## amorphous SiO2 with a free OH density of 1.4 nm⁻², etch step (*O)3SiF + HF(g) → (*O)2SiF2 + *OH (HF breaking the Si-O back bond), at the Si that starts bonded to F at 1.58, O at 1.63, O at 1.63 and O at 1.65 Å, whose 1.65 Å bond breaks, 1.45 nm² cell
r2SCAN+rVV10 results
remark: one patch of a glass that a learned potential made; one site of one small amorphous model; other bonds change too; the surface is metastable, as it has a lower form; charges from the smooth valence density
total Bader charge of the atoms that came from the gas (at the transition state): -0.10 e
total Bader charge of the atoms that came from the gas (with the products adsorbed): -0.13 e